Calculated properties

Task: estimate the r2SCAN+rVV10 result for MnTiTe<sub>4</sub> (P2/m).
Answer: electrons per atom (filled shells, Mn 3d) 5.5, band centre from the Fermi level (filled shells, Mn 3d) -3.36 eV, electrons per atom (filled shells, Ti 3d) 2.8, band centre from the Fermi level (filled shells, Ti 3d) -2.25 eV, electrons per atom (filled shells, Te 5s) 1.9 and band centre from the Fermi level (filled shells, Te 5s) -11.16 eV

Task: estimate the r2SCAN result for ordered HfGa<sub>0.5</sub>Al<sub>1.5</sub> (R-3m).
Answer: electrons per atom (filled shells, Al 3p) 2.2 and band centre from the Fermi level (filled shells, Al 3p) -4.26 eV

Task: estimate the r2SCAN+rVV10 result for RbAcZnTe<sub>3</sub> (P2<sub>1</sub>/m).
Answer: electrons per atom (filled shells, Rb 4p) 6.0, band centre from the valence band top (filled shells, Rb 4p) -10.78 eV, electrons per atom (filled shells, Zn 3d) 10, band centre from the valence band top (filled shells, Zn 3d) -6.74 eV, electrons per atom (filled shells, Ac 6d) 1.9 and electrons per atom (filled shells, Ac 5f) 0.5

Task: estimate the r2SCAN result for Na6OSe2 (P-3m1).
Answer: electrons per atom (filled shells, O 2p) 5.4, band centre from the valence band top (filled shells, O 2p) -0.58 eV, electrons per atom (filled shells, Se 4p) 5.3 and band centre from the valence band top (filled shells, Se 4p) -1.13 eV

Task: estimate the r2SCAN+U result for V2O3F (Amm2).
Answer: electrons per atom (filled shells, V 3d) 3.0, band centre from the valence band top (filled shells, V 3d) -3.08 eV, electrons per atom (filled shells, O 2p) 4.9, band centre from the valence band top (filled shells, O 2p) -4.27 eV, electrons per atom (filled shells, F 2p) 5.6 and band centre from the valence band top (filled shells, F 2p) -6.12 eV

Task: estimate the r2SCAN result for Sr<sub>2</sub>NiRh<sub>3</sub>As<sub>4</sub> (P-4m2).
Answer: electrons per atom (filled shells, As 4p) 3.7 and band centre from the Fermi level (filled shells, As 4p) -3.96 eV

Task: estimate the r2SCAN result for CoAu<sub>2</sub>Sn<sub>6</sub> (P2<sub>1</sub>/c).
Answer: electrons per atom (filled shells, Co 3d) 8.0, band centre from the Fermi level (filled shells, Co 3d) -1.80 eV, electrons per atom (filled shells, Au 5d) 9.6, band centre from the Fermi level (filled shells, Au 5d) -5.15 eV, electrons per atom (filled shells, Sn 5s) 1.6 and band centre from the Fermi level (filled shells, Sn 5s) -7.05 eV

Task: estimate the r2SCAN+rVV10 result for LaTe2 (P4/nmm).
Answer: electrons per atom (filled shells, La 5d) 1.9, electrons per atom (filled shells, La 4f) 0.2, band centre from the Fermi level (filled shells, La 4f) -1.99 eV, electrons per atom (filled shells, Te 5s) 1.7, band centre from the Fermi level (filled shells, Te 5s) -11.32 eV and electrons per atom (filled shells, Te 5p) 4.3